Computed values

Crystal	Symmetry	Case	Method	Remark	Result
mercury tin sulfide HgSn$_{4}$S$_{5}$	R$\bar{3}$m	-	MACE-MPA-0 (machine-learned potential)	-	E$_{f}$ -0.3 eV atom⁻¹
Ti$_{2}$NiAu intermetallic	P4mm	-	DFT (r2SCAN)	-	N(E) within ~0.2 eV of E$_{F}$ 0.698 states/eV per atom; mean magnitude of the group velocity on the Fermi surface 3.058 10⁵ m/s
RuRh$_{2}$Pd intermetallic	P4/mmm	-	HSE12s	-	calculated bandgap energy 0.0 eV
barium strontium tantalum oxide Ba$_{3}$SrTa$_{2}$O$_{9}$	P$\bar{3}$m1	+1% biaxial strain parallel to (0001)	DFT (r2SCAN)	without LO-TO splitting	highest-frequency Γ mode without LO–TO splitting 832 cm-1